DFT results

ZB GaAs, Pd on the Ga site / r2SCAN (remark: the spin is unsure; a lower state may be missing) / number of unpaired electrons per defect of charge 0: 1
Hf1 O4 Zr1 in P-1, #2, B on the Zr site, an ordered alloy / r2SCAN / number of unpaired electrons per defect of charge +3: 0.0 / number of unpaired electrons per defect of charge 0: 1 / number of unpaired electrons per defect of charge -1: 0.0
ferroelectric LiNbO3 in R3c, interstitial Ti / r2SCAN (remark: the spin is unsure; a lower state may be missing; the guest may have taken a host atom's site) / number of unpaired electrons per defect of charge +4: 0.0
zinc-blende SiC, B on the C site / r2SCAN / number of unpaired electrons per defect of charge 0: 1 / number of unpaired electrons per defect of charge -1: 0.0
MgO in Fm-3m, Ni on Mg's site / r2SCAN / number of unpaired electrons per defect of charge +2: 0.0 / number of unpaired electrons per defect of charge +1: 1 / number of unpaired electrons per defect of charge 0: 2 / number of unpaired electrons per defect of charge -1: 1 / local magnetic moment on the Ni atom in charge state +1, within its PAW sphere: 0.89 μB / local magnetic moment on the Ni atom in charge state 0, within its PAW sphere: 1.64 μB
2H-WSe2, Ta interstitial defect / r²SCAN+rVV10 (remark: the spin is unsure; a lower state may be missing) / number of unpaired electrons per defect of charge +3: 2 / number of unpaired electrons per defect of charge +2: 3 / number of unpaired electrons per defect of charge 0: 1 / number of unpaired electrons per defect of charge -2: 1 / local magnetic moment on the Ta atom in charge state +3, within its PAW sphere: 1.26 μB / local magnetic moment on the Ta atom in charge state +2, within its PAW sphere: 1.73 μB
BN in F-43m, F on N's site / r2SCAN / number of unpaired electrons per defect of charge +2: 0.0 / number of unpaired electrons per defect of charge +1: 1 / number of unpaired electrons per defect of charge 0: 0.0 / local magnetic moment on the F atom in charge state +1, within its PAW sphere: 0.02 μB
alpha-Al2O3 in R-3c, #167, Ta interstitial defect / r2SCAN (remark: the spin is unsure; a lower state may be missing; the guest may have taken a host atom's site) / number of unpaired electrons per defect of charge +5: 0.0 / number of unpaired electrons per defect of charge +4: 1 / local magnetic moment on the Ta atom in charge state +4, within its PAW sphere: 0.74 μB
zinc-blende CdS, Mo interstitial defect / r2SCAN (remark: the spin is unsure; a lower state may be missing) / number of unpaired electrons per defect of charge +4: 2 / number of unpaired electrons per defect of charge +3: 3 / number of unpaired electrons per defect of charge +2: 4 / number of unpaired electrons per defect of charge +1: 5 / local magnetic moment on the Mo atom in charge state +4, within its PAW sphere: 1.57 μB / local magnetic moment on the Mo atom in charge state +3, within its PAW sphere: 2.52 μB
cubic GaP, As interstitial defect / r2SCAN (remark: the spin is unsure; a lower state may be missing; the guest may have taken a host atom's site) / number of unpaired electrons per defect of charge +2: 1 / number of unpaired electrons per defect of charge +1: 0.0 / local magnetic moment on the As atom in charge state +2, within its PAW sphere: 0.04 μB
monoclinic ZrO2 in P21/c, interstitial Mn / r2SCAN (remark: a lower state may be missing) / number of unpaired electrons per defect of charge +4: 3 / number of unpaired electrons per defect of charge +3: 4 / number of unpaired electrons per defect of charge +2: 3 / number of unpaired electrons per defect of charge -1: 2 / number of unpaired electrons per defect of charge -2: 1 / local magnetic moment on the Mn atom in charge state +4, within its PAW sphere: 2.66 μB
Pb2ZrTiO6 in R3m, W on Zr's site / r2SCAN (remark: the spin is unsure) / number of unpaired electrons per defect of charge +2: 0.0 / number of unpaired electrons per defect of charge +1: 1 / local magnetic moment on the W atom in charge state +1, within its PAW sphere: 0.66 μB